At the HSE06+D3(BJ) level, Lu2OIBr [C2/m] shows a calculated band gap of 0.53 eV.